W(110), with half a layer of O in threefold hollows (2×1), MoO2Cl2 adsorbed on a full inhibitor layer of (dimethylamino)trimethylsilane (bound by SiMe3(NMe2) → SiC3H9* + C2H6N*; 1.2 per nm²), less one molecule per cell,, 1.70 nm² cell by transition-state theory on rev-vdW-DF2//r2SCAN+rVV10 (remark: not checked against measurements; with estimated vibrations) -> activation energy for molecular desorption from the Arrhenius equation at 400 °C 1.80 eV, decadic logarithm of the molecular desorption rate constant in s⁻¹ at 250 °C 1.0, decadic logarithm of the molecular desorption rate constant in s⁻¹ at 400 °C 4.8, decadic logarithm of the molecular desorption rate constant in s⁻¹ at 550 °C 7.3
bare Mo(110) surface, reaction Ru(cymene)(chd) → Ru(cymene)* + chd* (Ru(cymene)(chd) = (1,3-cyclohexadiene)(p-cymene)ruthenium), supercell area of 1.12 nm² by optB88-vdW//r2SCAN+rVV10 (remark: r2SCAN+rVV10 missed its lab check on barriers; a higher saddle may lie on the way; crowded by its periodic images; the adsorbed molecule has a nearly broken bond) -> activation barrier from the adsorbed state 2.16 eV
surface-chlorinated (-111)-oriented monoclinic HfO2 carrying 2.3 terminally bound and 6.9 bridge-bonded Cl per nm², tetrakis(ethylmethylamido)hafnium adsorbed, supercell area of 1.31 nm² by optB88-vdW//r2SCAN+rVV10 (remark: not checked against measurements; includes the strain of a crowded layer) -> adsorption energy for molecular (undissociated) adsorption, negative if favorable -1.05 eV
methylated amorphous SiO2 as a model for SiOCH, with 2.8 Si–CH3 nm⁻² and 1.4 OH nm⁻², reaction PhPO3H2 → C6H6O3P* + H* (by O-H scission, opening one of the surface's Si-O bonds; PhPO3H2 = phenylphosphonic acid), surface cell area 1.45 nm², p = 10 Pa by transition-state theory on r2SCAN+rVV10 (remark: this method missed its lab check on sticking probabilities; a lower path may exist; one patch of a glass that a learned potential made; the slab may have a lower form; with estimated vibrations) -> log10 of the forward prefactor in s⁻¹ at 250 °C, with the adsorbed state as the initial state 12.4, decadic logarithm of the rate coefficient in s⁻¹ for reaction out of the adsorbed state at 250 °C -4.4
β-Si3N4(0001) with 6.0 OH and 6.0 NH per nm², carrying the product of O-H* + MoCp2H2 → O-MoH(C5H5)2* + H2, H2 adsorbed, supercell area of 1.50 nm² by r2SCAN+rVV10 (remark: the slab has a lower form) -> change in the cell's dipole moment on adsorption (positive if its positive end points outward) 0.00 e Å, shift in the adsorption energy due to zero-point vibrations 0.05 eV, adsorption entropy from harmonic vibrational frequencies at 250 °C and 1 bar -67 J/(mol K)
bare Ru(0001) surface, reaction [C9H15N2]* + HfCl4 → Cl* + [C9H15N2]HfCl3* at a full inhibitor layer of 1,3-diisopropylimidazol-2-ylidene (bound by IiPr → C9H15N2* + ½ H2; 1.9 per nm²), supercell area of 1.57 nm² by r2SCAN+rVV10 -> reacting Hf···N separation at the transition state 2.31 Å, reacting Hf···Cl separation at the transition state 3.02 Å, reacting Cl···Ru separation at the transition state 3.17 Å
bare Cu(110) surface, reaction Ru(tmm)(CO)3 → Ru(CO)3* + tmm* (Ru(tmm)(CO)3 = tricarbonyl(trimethylenemethane)ruthenium) at a full inhibitor layer of (dimethylamino)trimethylsilane (bound by SiMe3(NMe2) → SiC5H14N* + ½ H2; 1.9 per nm²), supercell area of 1.08 nm² by r2SCAN+rVV10 (remark: a surface atom is drawn up, over an unknown barrier; the inhibitors move aside, over an unknown barrier) -> shortest of the 4 reacting Ru–C distances at the transition state 2.59 Å, largest of 4 reacting Ru–C interatomic distances at the saddle point 4.48 Å, reacting Ru···Cu separation at the transition state 3.11 Å, reacting C···Cu separation at the transition state 3.90 Å
clean Cu(111) compared with amorphous SiO2 with an OH density of 4.1 nm⁻², initial uptake of hydridodimethylaluminium with no inhibitor, precursor pressure of 10 Pa by transition-state theory on optB88-vdW//r2SCAN+rVV10 (no better than guessing on published processes) (remark: r2SCAN+rVV10 missed its lab check on sticking probabilities; first steps on ideal surfaces, not a film's selectivity; one patch of a glass that a learned potential made; the slab has a lower form; this approach missed its lab check on selectivity; uptake on Cu(111) may be too high) -> lg of the substrate-to-substrate uptake rate ratio, Cu(111) divided by SiO2, T = 150 °C 0.0, lg of the substrate-to-substrate uptake rate ratio, Cu(111) divided by SiO2, T = 250 °C 0.0, lg of the substrate-to-substrate uptake rate ratio, Cu(111) divided by SiO2, T = 350 °C 0.0
bare Rh(111) surface, bis(ethylcyclopentadienyl)ruthenium adsorbed on a full inhibitor layer of aniline (bound by aniline → C6H6N* + ½ H2; 3.0 per nm²), surface cell area 0.99 nm², p = 10 Pa by transition-state theory on rev-vdW-DF2//r2SCAN+rVV10 (remark: not checked against measurements; crowded by its periodic images; its electronic state is in doubt; r2SCAN+rVV10's magnetism here may be an artefact; with estimated vibrations) -> log10(equilibrium coverage) of the molecularly adsorbed species at 250 °C, as a fraction of sites and with reactions neglected -4.9
bare cubic TaN(100), distorted, reaction C4H12NSi* → CH3* + C3H9NSi* at a full inhibitor layer of bis(dimethylamino)dimethylsilane (bound by SiMe2(NMe2)2 → SiC4H12N* + C2H6N*; 1.3 per nm²), 1.54 nm² cell by rev-vdW-DF2//r2SCAN+rVV10 (remark: r2SCAN+rVV10 missed its lab check on layers' densities and losses; a structure isn't fully relaxed; its electronic state is in doubt; the ideal slab's distortion is peculiar to this cell; the products may lie far above their lowest places) -> reaction energy to the adsorbed products 0.48 eV
bare TiN(100), MoCl5 adsorbed on a full inhibitor layer of 1,2-ethanedithiol (bound by ethanedithiol → C2H5S2* + ½ H2; 3.4 per nm²), less one molecule per cell,, 1.78 nm² cell by r2SCAN+rVV10 (remark: the reference layer relaxed to a lower form) -> nearest-neighbor distance from the molecule's Cl to surface Ti 2.47 Å, nearest-neighbour distance from the molecule's Mo to inhibitor S 2.51 Å, precursor Mo height relative to the top of the undisturbed layer (highest heavy atom) 0.3 Å, q_Bader of the adsorbed molecule -1.38 e
4H-SiC(0001) surface with one OH group bonded to each topmost Si, reaction O-H* + Ru(dmbd)(CO)3 → O-Ru(CO)3(dmbd·H)* (Ru(dmbd)(CO)3 = tricarbonyl(2,3-dimethylbutadiene)ruthenium), supercell area of 0.98 nm² by rev-vdW-DF2//r2SCAN+rVV10 (remark: not checked against measurements; on the hexagonally stacked one of this polytype's two terraces) -> E(adsorbed products) − E(separated reactants) 0.96 eV
AlN(0001), with NH2 on three in four of the top Al atoms and NH3 on the rest, carrying the product of RuCpEt(CO)2 → Ru(C5H5)Et(CO)* + CO, reaction Ru(C5H5)Et(CO)* + H2 → RuHEt(CO)* + CpH, surface cell area 1.00 nm², p = 10 Pa by transition-state theory on r2SCAN+rVV10 (remark: not checked against measurements; other bonds change too; the polar slab has an unscreened field; the precursor's own reaction is doubtful; with estimated vibrations) -> log10 of the net rate per site in s⁻¹ at 150 °C, ignoring competing reactions -8.9, log10 of the net rate per site in s⁻¹ at 250 °C, ignoring competing reactions -6.6, log10 of the net rate per site in s⁻¹ at 350 °C, ignoring competing reactions -5.1, log10 of the net rate per site in s⁻¹ at 450 °C, ignoring competing reactions -3.9
non-crystalline Al2O3 with 7.2 surface OH groups per square nanometer, reaction O-H* + MoCl5 → O-MoCl4* + HCl at a full inhibitor layer of trimethoxy(phenyl)silane (bound by SiPh(OMe)3 + H* → SiC8H11O2* + CH4O; 1.8 per nm²), surface cell area 1.11 nm², p = 10 Pa by transition-state theory on HSE06-D3(BJ)//r2SCAN+rVV10 (remark: not checked against measurements; one patch of a glass that a learned potential made; the slab has a lower form; with estimated vibrations) -> decadic logarithm of the rate coefficient in s⁻¹ for reaction out of the adsorbed state at 400 °C 4.7
amorphous Ta2O5 with 4.7 OH per nm², reaction MoCp2H2 → MoH(C5H5)2* + H* (MoCp2H2 = bis(cyclopentadienyl)dihydridomolybdenum), 1.27 nm² cell, gas at 10 Pa by transition-state theory on ωB97M-V//r2SCAN+rVV10 (remark: r2SCAN+rVV10 missed its lab check on sticking probabilities; one patch of a glass that a learned potential made; the slab has a lower form; with estimated vibrations) -> decadic logarithm of the rate coefficient in s⁻¹ for reaction out of the adsorbed state at 250 °C -5.0
Si(100)-(2×1), with one H on each dimer atom, carrying the product of MoOCl4 → MoOCl3* + Cl* (opening one of the surface's Si-Si bonds), H2 adsorbed, supercell area of 1.18 nm² by r2SCAN+rVV10 (remark: the precursor's own reaction is doubtful) -> change in the cell's dipole moment on adsorption (positive if its positive end points outward) 0.00 e Å, shift in the adsorption energy due to zero-point vibrations 0.04 eV, adsorption entropy from harmonic vibrational frequencies at 250 °C and 1 bar -70 J/(mol K)
Si0.5Ge0.5(100)-(2×1), with one H on each dimer atom, MoCl5 adsorbed, 1.22 nm² cell, gas at 10 Pa by transition-state theory on r2SCAN+rVV10 (remark: not checked against measurements; one random arrangement of the alloy) -> log10(equilibrium coverage) of the molecularly adsorbed species at 250 °C, as a fraction of sites and with reactions neglected -5.4
bare TiC(100) slab, reaction Hf(NMe2)4 → C8H23HfN4* + H* (by C-H scission; Hf(NMe2)4 = tetrakis(dimethylamido)hafnium), supercell area of 1.21 nm² by optB88-vdW//r2SCAN+rVV10 (remark: not checked against measurements) -> E(adsorbed products) − E(separated reactants) -1.81 eV
bare Si-Co-Si-terminated CoSi2(111) surface, reaction MoO2Cl2 → MoO2Cl* + Cl* at a full inhibitor layer of aniline (bound by aniline → C6H6N* + H*; 3.6 per nm²), less one molecule per cell,, supercell area of 1.10 nm² by r2SCAN+rVV10 (remark: not checked against measurements) -> E(adsorbed products) − E(separated reactants) -3.46 eV
amorphous WO3 with 4.1 OH per nm² (a model of tungsten's native oxide), carrying the product of O-H* + Ru(dmpd)2 → O-Ru(dmpd)* + Hdmpd, H2 adsorbed, 1.46 nm² cell by rev-vdW-DF2//r2SCAN+rVV10 (remark: not checked against measurements; one patch of a glass that a learned potential made; the precursor's own reaction is doubtful) -> adsorption energy for molecular (undissociated) adsorption, negative if favorable -0.45 eV